Co$_{2}$Ag$_{2}$Ir$_{3}$ (Cm) by HSEsol (remark: doubtful: it relaxed to a cell whose proportions differ from the given one's by over 8%) -> electronic density of states near the Fermi level (within about 0.2 eV) 0.347 states/eV per atom, spin polarisation in the vicinity of the Fermi level -1.20 %, largest single-site spin moment (m$_{max}$) 2.340 μB
TiTe3 (P4/mmm), on the lattice of SnTe3 by PBEsol -> electronic density of states near the Fermi level (within about 0.2 eV) 1.131 states/eV per atom, spin polarisation in the vicinity of the Fermi level 73.41 %, largest single-site spin moment (m$_{max}$) 1.565 μB